Calculated properties

Formula  System  Theory  Remark  ΔE for removal of neutral SiF<sub>3</sub> to infinity (all atoms frozen) [eV]
Si(111) with an on-top H monolayer (one per top Si) plus an additional 5.2 HF per nm²  recoil ejection of SiF3 from the surface, 1.15 nm² cell, 0 K, initial velocity along the outward normal given to the whole SiF<sub>3</sub> unit, which is anchored by 1 Si-Si bond and whose Si sits 1.13 Å below the top atom  HSE06 on r²SCAN geometries  the same calculation in r2SCAN missed its lab check on differences between elements' cohesive energies  3.35